First-principles data

Q: What does DFT-LDA give for the (110) surface of Mg4Pt5Al (P4/mmm) (8.3 Å film) (remark: doubtful: it includes the strain energy of another functional's geometry)?
A: The E_surf is 1.9 J/m2.

Task: estimate the DFT-LDA result for the (110) YMg₂Sr surface (P4/mmm) (d_slab = 5.6 Å).
Answer: vacuum work function 3.3 eV

Task: estimate the DFT (PBEsol) result for Cu_Ru in Al₃Ru₂ (I4/mmm) (1 out of 10).
Answer: energy of substitution 1.2 eV

Task: estimate the optB86b-vdW+SOC result for Pt_Ir in Ir₃Fe (Pm3̄m) (dopant: Pt, 8.33%).
Answer: near-Fermi-level density of states (DOS, window half-width ≈ 0.4 eV) 1.246 states/eV per atom and maximum magnitude of the site-projected orbital moment 0.103 μB

Q: What does r2SCAN meta-GGA give for a neutral Al-on-Co antisite in CoCuAl2 (Fm-3m) (32-atom cell)?
A: The average outward displacement of the defect's nearest neighbors is 0.113 Å and the maximum atomic displacement in the host lattice is 0.113 Å.

Task: estimate the r2SCAN meta-GGA result for HgCdTeS (Cc).
Answer: average volume per atom 30 Å^3/atom

Q: What does DFT (PBEsol) give for Ag_Ir (8-fold site) in CuIr₃Hf₄ (I4/mmm) (1 out of 12)?
A: The energy of substitution is 2.1 eV.

Task: estimate the HSE06 hybrid DFT result for a sheet of Si2Se (Cmcm) (3 layers).
Answer: CBM depth below vacuum 4.5 eV

Task: estimate the EV93 result for the (110) HfZnN₂ surface (I4̄2d) (d_slab = 5.0 Å).
Answer: CBM depth below vacuum 2.4 eV

Q: What does HSE06 hybrid DFT give for a neutral Pt-on-Hf antisite in B33 HfPt (Cmcm) (24-atom cell)?
A: The near-Fermi-level density of states (DOS, window half-width ≈ 0.4 eV) is 0.413 states/eV per atom.

Q: What does vdW-DF2 give for Co_Al in AlWO₄ (C2/m) (dopant: Co, 12.5%) (remark: doubtful: the cells may differ in a second way, such as a distortion that only some of them made, so their differences needn't come from the stated change)?
A: The theoretical largest gap near EF is 0.687 eV and the theoretical energy separation between the highest filled and lowest empty states is 0.687 eV.

Task: estimate the v2-sregTM result for the (101̄0) surface plane of NiPo (nickel polonide) (P6₃/mmc) (d_slab = 14.4 Å).
Answer: vacuum work function 4.4 eV